{"compound": "tetragonal PbTiO3", "system": "point defect Ag_i", "method": "DD-RSH-CAM", "nearest-neighbour Ag–O distance, charge state +3 [Å]": 1.94, "nearest-neighbour Ag–O distance, charge state +1 [Å]": 2.32}